We ran RPBE//rev-vdW-DF2 on the reaction SiBr2CH3* → CH3* + SiBr2* on Mo(110) (remark: the path may rise further; only an estimate, as no saddle converged; further bonds break past the saddle) and found that its reaction barrier measured from the adsorbed reactant is 0.29 eV.

We ran r2SCAN+rVV10//rev-vdW-DF2 on the reaction CH3CH(CH)NC(CH3)NCH(CH3)CH3* → CH3CH(CH)NC(CH3)NCH(CH2)CH3* + H* on Co(0001) (remark: the same calculation in rev-vdW-DF2 missed its lab check; its magnetic state may differ from rev-vdW-DF2's) and found that its reaction barrier measured from the adsorbed reactant is 0.92 eV.

When the dissociation step *Al(CH3)2F → *Al(CH3)F + *CH3 on the (111) facet of Rh is calculated with r2SCAN+rVV10//rev-vdW-DF2 (remark: the same calculation in rev-vdW-DF2 missed its lab check; the slab's lower magnetic state isn't used), the reaction barrier measured from the adsorbed reactant is 0.03 eV and the E_TS relative to the gas-phase reactant is -2.39 eV.

We ran rev-vdW-DF2 on the TaN(10-11) surface reaction CH3NCH* → CH2NCH* + H* (ε phase, N-terminated slab) (remark: this method missed its lab check) and found that its reaction barrier measured from the adsorbed reactant is 1.21 eV.

We ran optB88-vdW//rev-vdW-DF2 on the surface reaction Al(CH3)F2_ads → AlF2_ads + CH3_ads on Al3Ti(110), Al termination (remark: the same calculation in rev-vdW-DF2 missed its lab check; the top lies below the separated reactants or products) and found that its reaction barrier measured from the adsorbed reactant is 0.53 eV and its E_TS relative to the gas-phase reactant is -1.33 eV.

We ran RPBE//rev-vdW-DF2 on B–N bond cleavage in adsorbed BN, leaving B* and N*, on NiAl(110) with mixed Al/Ni termination and found that its reaction barrier measured from the adsorbed reactant is 1.86 eV.

We ran RPBE//rev-vdW-DF2 on the surface reaction CH3C(C)CH2_ads → CH3C(C)CH_ads + H_ads on single-crystal W(110) and found that its reaction barrier measured from the adsorbed reactant is 0.38 eV.

We ran RPBE//rev-vdW-DF2 on MoO(NH3)(OH)(ad) → MoO(NH2)(OH)(ad) + H(ad) on β-Mo2N(001) (Mo/N-terminated) (remark: the barrier may be too low, as DFT didn't follow the whole path) and found that its reaction barrier measured from the adsorbed reactant is 1.14 eV.